Within r²SCAN+D4, a monoclinic Sc4Se3SCl4(10-1) slab (Pm) is found to have a specific surface energy of 0.30 J/m². The (110) surface of Sc3Nb3Os8Sn2 (Pm-3m) was studied in r²SCAN+rVV10, where its specific surface energy equals 2.67 J/m². a tetragonal HfZr3O8(111) slab (P-42m) was studied in r2SCAN, where its specific surface energy equals 1.31 J/m². Within r2SCAN, a monoclinic SrCaMgTeO6(11-2) slab (Pc) is found to have a specific surface energy of 1.37 J/m². The (12-1) surface of triclinic titanium(IV) fluoride (TiF4) (P1) was studied in r²SCAN+U+rVV10, where its specific surface energy equals 0.32 J/m². Within r2SCAN, an orthorhombic YSc2O4(130) slab (Cmcm) is found to have a specific surface energy of 1.18 J/m². The (113) surface of TiNb3Re2B4 (Amm2) was studied in r2SCAN, where its specific surface energy equals 3.36 J/m². Within r2SCAN, a tetragonal RbScO2(100) slab (I-42d) is found to have a specific surface energy of 1.08 J/m². Within PBEsol, the (102) surface of Ti5WAlSnO (Pmn21) is found to have a specific surface energy of 2.22 J/m². Within r²SCAN+U, the (10-10) surface of CuBe4AlO6 (P63/mmc) is found to have a specific surface energy of 1.43 J/m². Within r2SCAN, a triclinic GdHg16Be3PSe19(210) slab (P1) is found to have a specific surface energy of 0.24 J/m². a monoclinic GaAl2Sb3(010) slab (Cc) was studied in r²SCAN+rVV10, where its specific surface energy equals 0.71 J/m². Within r²SCAN+rVV10, an orthorhombic RhPdAuIn2(311) slab (Cmmm) is found to have a specific surface energy of 1.33 J/m². Within r2SCAN, a monoclinic AgCdGaTe3(51-2) slab (Cm) is found to have a specific surface energy of 0.27 J/m². a tetragonal CuZn2GaTe4(001) slab (I-42m) was studied in r²SCAN+rVV10, where its specific surface energy equals 0.59 J/m². The (001) surface of LaCuSb2 (P4/nmm) was studied in r2SCAN, where its specific surface energy equals 0.38 J/m². an orthorhombic Ag13Cu10Te3I21(011) slab (Pmm2) was studied in r²SCAN+rVV10 (remark: perhaps lowered by a distortion), where its specific surface energy equals 0.24 J/m². Within r2SCAN, a monoclinic NaCu5As2S8(110) slab (Pm) (remark: may be polar) is found to have a specific surface energy of 0.30 J/m². a trigonal Hf3Pd2CuInSn2(0001) slab (P3m1) was studied in r2SCAN, where its specific surface energy equals 1.60 J/m². Within r²SCAN+rVV10, a tetragonal Ba4GeTe2(211) slab (I-42d) (remark: may be polar) is found to have a specific surface energy of 0.59 J/m². The (101) surface of GdCuHg7Zn7Se8S8 (Cm) was studied in r²SCAN+rVV10, where its specific surface energy equals 0.50 J/m². Within r2SCAN, a rhombohedral La2Mn2Ni15(10-11) slab (R-3m) is found to have a specific surface energy of 1.74 J/m². The (211) surface of LiTaGa2 (P4/mmm) was studied in PBEsol, where its specific surface energy equals 1.63 J/m². Within r2SCAN, a monoclinic Ca4AlTaO8(110) slab (P2_1/c) is found to have a specific surface energy of 1.27 J/m².